Calculated properties

When PrNi$_{2}$Sb$_{2}$ (P4/nmm) is calculated with r2SCAN, the mean atomic volume is 19.9 Å³/atom. We ran r2SCAN on CaSn$_{4}$ (Cmcm) and found that its mean atomic volume is 27.5 Å³/atom. When Pd$_{8}$Si$_{2}$As (C2/m) is calculated with r2SCAN, the imaginary part of the interband dielectric function at 3 eV is 12 and the imaginary part of the interband dielectric function at 5 eV is 6.4. We ran r2SCAN+U+rVV10 on Ni$_{3}$(P$_{2}$O$_{7}$)$_{2}$ (P$\bar{1}$) and found that its distance to the convex hull is 113 meV atom⁻¹ and its calculated density is 3.72 g/cc. We ran r2SCAN on La$_{4}$Pt$_{3}$Cu (Pmm2) and found that its bare intraband plasma frequency ħω_p is 4.56 eV, its lowest bare plasma energy over all polarisations is 3.76 eV, its lowest plasmon excitation energy is 11.23 eV, its solar absorptance α$_{s}$ (opaque) is 44 %, its T$_{vis}$ of a 10 nm film is 36 % and its width of the hyperbolic region is 0.00 eV. When Ba$_{3}$Gd(BO$_{3}$)$_{3}$ (R$\bar{3}$) is calculated with r2SCAN, the calculated band gap is 4.51 eV. We ran r2SCAN on Mn6ZnGeN2 (P4/mmm) and found that its ΔH$_{f}$ is -0.38 eV atom⁻¹. When Li4GeTcO6 (C2) is calculated with r2SCAN, the mean atomic volume is 8.9 Å³/atom. We ran r2SCAN+rVV10 on Rb$_{2}$Pu$_{2}$ZrTe$_{6}$ (C2/m) and found that its minimum Zr–Te interatomic distance is 2.93 Å, its minimum Pu–Te interatomic distance is 3.13 Å and its minimum Rb–Te interatomic distance is 3.61 Å. When YbPdAs (P$\bar{6}$2m) is calculated with r2SCAN, the ⟨q$_{Bader}$⟩(Yb) is 1.50 e, the ⟨q$_{Bader}$⟩(Pd) is -0.50 e and the ⟨q$_{Bader}$⟩(As) is -1.00 e. We ran r2SCAN+U shifted to the HSE06 gap on Sr$_{4}$Mn$_{3}$O$_{10}$ (I4/mmm) and found that its ordinary index n$_{o}$ at 589 nm (E ⊥ c) is 2.73 and its refractive index n$_{c}$ at 589 nm is 2.62. When CrPd$_{6}$Au$_{5}$ (P2/m) is calculated with r2SCAN, the average QTAIM atomic volume of Cr is 11.0 Å3, the average QTAIM atomic volume of Pd is 15.5 Å3 and the average QTAIM atomic volume of Au is 17.5 Å3. When Te (Pnnm) is calculated with r2SCAN+rVV10, the small-sphere absorption in water over the 400–700 nm range is 9.7 μm²/μm³ and the small-sphere absorption in water over the 700–1350 nm range is 3.0 μm²/μm³. When Li$_{5}$TaO$_{5}$ (C2/c) is calculated with r2SCAN, the calculated E$_{g}$^dir (with SOC) is 4.48 eV. When ZrSnO$_{4}$ (I$\bar{4}$m2) is calculated with r2SCAN shifted to the HSE06 gap, the refractive index n (λ → ∞) is 1.91, the electronic part of the relative permittivity (ε$_{el}$) is 3.65, the index of refraction at 589 nm is 1.95, the long-wavelength Δn is 0.016, the optical birefringence at 589 nm is 0.016 and the Abbe no. is 38. We ran r2SCAN on AuInGa2 (R3m) and found that its calculated E$_{g}$^SOC is 0.00 eV. We ran r2SCAN on Ba$_{3}$PtIn (C2/m) and found that its EFG V$_{zz}$ (In) is -7.40 ×10²¹ V/m², its η$_{Q}$(In) is 0.52, its magnitude of C$_{Q}$(In) is 138 MHz and its highest ν$_{NQR}$(In) is 22.5 MHz. When Zn3P2S8 (P-4n2) is calculated with r2SCAN, the B$_{0}$ is 41 GPa. When ZrPO$_{4}$ (Cm) is calculated with r2SCAN, the ⟨q$_{Bader}$⟩(Zr) is 2.73 e, the ⟨q$_{Bader}$⟩(P) is 3.14 e and the ⟨q$_{Bader}$⟩(O) is -1.47 e. We ran r2SCAN on MgZrGe (Pnma) and found that its magnitude of C$_{Q}$(Zr) is 7.50 MHz, its highest ν$_{NQR}$(Zr) is 2.02 MHz, its EFG V$_{zz}$ (Ge) is 6.47 ×10²¹ V/m², its η$_{Q}$(Ge) is 0.43, its magnitude of C$_{Q}$(Ge) is 30.7 MHz and its highest ν$_{NQR}$(Ge) is 5.03 MHz. When K4P2O7 (P63/mmc) is calculated with HSE06, the calculated smallest direct gap is 5.43 eV and the calculated E$_{g}$^SOC is 5.43 eV. We ran HSE06 on LiNpO2(PO4) (P-1) and found that its magnitude of the largest Np magnetic moment within atomic spheres is 0.80 μB. We ran HSE06 on BaY$_{6}$Si$_{3}$B$_{6}$O$_{24}$F$_{2}$ (P3m1) and found that its calculated band gap is 7.06 eV. When MnAuO$_{3}$ (P2$_{1}$/m) is calculated with r2SCAN+U, the conduction-band effective mass is 1.60 m₀.